PBEsol predicts that VCo3Ga2 (P4/mmm) has an enthalpy of formation of -0.29 eV per atom.
r2SCAN gives VH4O2Cl2 (C2/m) (remark: not the ground state) a volume of 12.6 Å^3/atom.
HSE06 gives neutral antisite aluminum on the indium sublattice (Al_In) in tetragonal Al1 As4 Ga2 In1 (#82) (periodic cell with 32 atoms) a calculated maximum gap around the Fermi energy of 1.496 eV and a calculated HOMO-LUMO gap of 1.496 eV.
r2SCAN gives the monoclinic Ag5 Bi1 Te6(010) surface (#12) (12.4 Å thick film) a nearest-neighbor distance averaged over all atoms of 2.835 Å, a distance between the top and bottom atomic planes of the slab of 10.70 Å and a shortest interatomic distance d_min of 2.797 Å.
SevenNet-l3i5 (machine-learned potential) predicts that tetragonal Cd2 Hg1 S2 Te1 (#119) has a volume of 29.6 Å^3/atom.
HSE06 gives a copper-on-magnesium substitution (Cu_Mg) in tetragonal Mg1 Rh1 Y2 (#123) (on 1 of 8 sublattice sites) a mean density of states in a window of roughly ±0.4 eV centred on E_F of 0.578 states/eV per atom.
r2SCAN gives tetragonal Ga2 Pt7 Sn1 (#139) a unit cell dimension a of 4.065 Å, a c-axis lattice parameter of 19.81 Å, a density of 16.47 g/cc, a nearest-neighbor distance averaged over all atoms of 2.583 Å and a shortest interatomic distance d_min of 2.510 Å.
PBEsol predicts that monoclinic P6 Sc5 Zr1 (#12) (remark: doubtful) has a mean density of states in a window of roughly ±0.4 eV centred on E_F of 0.214 states/eV per atom.
r2SCAN gives a neutral Al-on-Cu antisite in HfTiCo2Cu2Al2 (P-4m2) (32-atom cell) a mean density of states in a window of roughly ±0.4 eV centred on E_F of 0.635 states/eV per atom.
HSE06 gives a neutral Ni interstitial in WCo4NiSi9 (R3m) (45-atom cell) a mean density of states in a window of roughly ±0.4 eV centred on E_F of 0.226 states/eV per atom.
r2SCAN predicts that the rhombohedral Ag3 Co3 Cu1(11-20) surface (#160) (6.7 Å thick film) has a calculated electronic band gap of 0.00 eV.
r2SCAN predicts that trigonal As2 Au2 C4 Ta1 Zr7 (#156) (intermediate pair configuration) has a mean density of states in a window of roughly ±0.4 eV centred on E_F of 0.472 states/eV per atom.
PET-OMat-S (machine-learned potential) predicts that tetragonal Ga1 N1 Ti3 (#127) has a lowest q = 0 optical phonon frequency ν_opt (minus sign if imaginary) of 62.04 cm-1.
PBEsol gives monoclinic Ga1 Mn1 Ni3 (#15) a lowest q = 0 optical phonon frequency ν_opt (minus sign if imaginary) of 102.8 cm-1.
LDA gives a palladium-on-platinum substitution (Pd_Pt) in hexagonal In2 Pt3 (#194) (on 1 of 24 sublattice sites) (remark: doubtful: it includes the strain energy of another functional's geometry) a ΔE_sub of -0.12 eV.
MS0 predicts that a thin (100)-oriented layer of Au1 Br3 K1 (thickness: approx. 11 Å, indexing: ordered cell, substitution: I for outermost Br) has a CBM depth below vacuum of 4.76 eV.